When P2TeO8 (space group C2/m) is calculated with HSE06+D3, the mean distance from the O site to its first shell of neighbours is 1.525 Å.
When AsO2 (space group C2/m) is calculated with HSE06+D3, the mean distance from the O site to its first shell of neighbours is 1.624 Å.